Simulation summary

Task: estimate the r²SCAN result for a H interstitial defect in CNTaTi (P4/mmm).
Answer: binding energy of an extra hydrogen atom to the host lattice -2.22 eV and V(host + one H atom) − V(host) 3.6 Å3

Q: What does r²SCAN give for a H interstitial defect in ordered Hf0.25Ti0.75N (I4/mmm)?
A: The binding energy of an extra hydrogen atom to the host lattice is -2.14 eV, the V(host + one H atom) − V(host) is 2.9 Å3 and the change in total magnetic moment of the cell on adding one H atom is 0.00 μ_B.

Q: What does r²SCAN give for a H interstitial defect in B13CSc (Ima2)?
A: The binding energy of an extra hydrogen atom to the host lattice is -0.79 eV, the V(host + one H atom) − V(host) is 1.1 Å3 and the change in total magnetic moment of the cell on adding one H atom is 0.00 μ_B.

Q: What does r²SCAN give for a H interstitial defect in Co5Hf (F-43m)?
A: The binding energy of an extra hydrogen atom to the host lattice is -0.25 eV, the V(host + one H atom) − V(host) is 2.9 Å3, the change in total magnetic moment of the cell on adding one H atom is -0.28 μ_B and the drop in the cell's total magnetization with one H atom added is 0.28 μ_B.

Q: What does r²SCAN give for a H interstitial defect in monoclinic yttrium borate?
A: The binding energy of an extra hydrogen atom to the host lattice is -2.37 eV, the V(host + one H atom) − V(host) is 1.2 Å3 and the change in total magnetic moment of the cell on adding one H atom is 1 μ_B.

Q: What does r²SCAN give for a H interstitial defect in FeB-type NdPt (remark: 4f moments left out)?
A: The binding energy of an extra hydrogen atom to the host lattice is 0.12 eV, the V(host + one H atom) − V(host) is 4.2 Å3 and the change in total magnetic moment of the cell on adding one H atom is 0.00 μ_B.

Task: estimate the r²SCAN result for interstitial H in TaCo3 (R-3m).
Answer: binding energy of an extra hydrogen atom to the host lattice 0.30 eV, V(host + one H atom) − V(host) 1.1 Å3, change in total magnetic moment of the cell on adding one H atom -0.93 μ_B and drop in the cell's total magnetization with one H atom added 0.93 μ_B

Task: estimate the r²SCAN result for a H interstitial defect in OsRuSi2 (P2_1) (remark: may include the filling of a band).
Answer: binding energy of an extra hydrogen atom to the host lattice -1.04 eV

Q: What does r²SCAN give for a H interstitial defect in C4NTa5 (R3m)?
A: The binding energy of an extra hydrogen atom to the host lattice is -0.58 eV, the V(host + one H atom) − V(host) is 2.3 Å3 and the change in total magnetic moment of the cell on adding one H atom is 0.00 μ_B.

Q: What does BEEF-vdW give for interstitial H in TiZnGa2 (P4/mmm) (remark: in a cell of 8 atoms)?
A: The binding energy of an extra hydrogen atom to the host lattice is -1.19 eV and the V(host + one H atom) − V(host) is 4.3 Å3.

Q: What does r2SCAN+rVV10 give for interstitial H in Cu2SnTe3 (Imm2)?
A: The binding energy of an extra hydrogen atom to the host lattice is -0.64 eV, the V(host + one H atom) − V(host) is -3.2 Å3 and the change in total magnetic moment of the cell on adding one H atom is 0.00 μ_B.

Task: estimate the r²SCAN result for a H interstitial defect in GaLa3N (Pm-3m).
Answer: binding energy of an extra hydrogen atom to the host lattice 0.33 eV, V(host + one H atom) − V(host) -1.5 Å3 and change in total magnetic moment of the cell on adding one H atom 0.00 μ_B

Q: What does r²SCAN give for a H interstitial defect in AlFe2Ni3 (P4/mmm)?
A: The binding energy of an extra hydrogen atom to the host lattice is -0.14 eV, the V(host + one H atom) − V(host) is 1.8 Å3, the change in total magnetic moment of the cell on adding one H atom is -0.39 μ_B and the drop in the cell's total magnetization with one H atom added is 0.39 μ_B.

Task: estimate the r²SCAN result for a H interstitial defect in hexagonal rhenium diboride.
Answer: binding energy of an extra hydrogen atom to the host lattice -1.04 eV, V(host + one H atom) − V(host) 2.6 Å3 and change in total magnetic moment of the cell on adding one H atom 0.00 μ_B

Task: estimate the r²SCAN result for interstitial H in ScZr2V3N3 (Pmm2).
Answer: binding energy of an extra hydrogen atom to the host lattice 0.78 eV, V(host + one H atom) − V(host) -1.0 Å3 and change in total magnetic moment of the cell on adding one H atom -0.08 μ_B

Task: estimate the r²SCAN result for a H interstitial defect in AlAu2GaInSn (P-4m2).
Answer: binding energy of an extra hydrogen atom to the host lattice -1.05 eV, V(host + one H atom) − V(host) 9.2 Å3 and change in total magnetic moment of the cell on adding one H atom 0.00 μ_B

Task: estimate the r²SCAN result for interstitial H in L12 ScAl3 (Pm-3m).
Answer: binding energy of an extra hydrogen atom to the host lattice -0.73 eV, V(host + one H atom) − V(host) 4.1 Å3 and change in total magnetic moment of the cell on adding one H atom 0.00 μ_B

Task: estimate the r²SCAN result for interstitial H in Mg11Zn4TiS16 (I4/mmm).
Answer: binding energy of an extra hydrogen atom to the host lattice -0.87 eV, V(host + one H atom) − V(host) 8.6 Å3 and change in total magnetic moment of the cell on adding one H atom -0.52 μ_B

Task: estimate the revTPSS result for a H interstitial defect in CuPdY3 (R3) (remark: in a cell of 15 atoms).
Answer: binding energy of an extra hydrogen atom to the host lattice 1.13 eV and V(host + one H atom) − V(host) -0.1 Å3

Q: What does r²SCAN give for a H interstitial defect in Co2FeTi (P4/mmm)?
A: The binding energy of an extra hydrogen atom to the host lattice is 0.03 eV, the V(host + one H atom) − V(host) is 2.3 Å3, the change in total magnetic moment of the cell on adding one H atom is 0.84 μ_B and the drop in the cell's total magnetization with one H atom added is -0.84 μ_B.

Task: estimate the r²SCAN result for a H interstitial defect in IrOsTaZn (F-43m).
Answer: binding energy of an extra hydrogen atom to the host lattice -1.33 eV

Q: What does r²SCAN give for a H interstitial defect in CoPRe (Pnma)?
A: The binding energy of an extra hydrogen atom to the host lattice is -1.50 eV, the V(host + one H atom) − V(host) is 3.0 Å3 and the change in total magnetic moment of the cell on adding one H atom is -0.02 μ_B.

Task: estimate the r²SCAN result for a H interstitial defect in ordered Hf0.2Ti0.8N (P6_3/mmc).
Answer: binding energy of an extra hydrogen atom to the host lattice -0.58 eV, V(host + one H atom) − V(host) 2.8 Å3 and change in total magnetic moment of the cell on adding one H atom 0.00 μ_B

Task: estimate the r²SCAN result for a H interstitial defect in Co2Fe3Ge3 (P6_3/mcm) (remark: in a cell of 16 atoms).
Answer: binding energy of an extra hydrogen atom to the host lattice 0.04 eV and V(host + one H atom) − V(host) -0.2 Å3